Simulation summary

t-LaVO4, temperature: 1200 | PET-MAD corrected by r2SCAN | difference between the largest and the smallest expansion along the cell's axes, from 300 K to 1200 K, in dynamics under a potential corrected by DFT: 7.1 10⁻⁶/K | size of the mean linear thermal expansion from 300 to 1200 K: 5.7 10⁻⁶/K